Simulation summary

Compound  Space group  Method  Energy separation between the two highest valence bands [eV]
ScTaO4  Pnc2  r²SCAN  0.01